Crystal & Symmetry & Case & Functional & net magnetization [μB/atom] \\
\hline
FeSe & Cmme & +1.2% biaxial strain in the (001) plane & rev-vdW-DF2 & 0.00 \\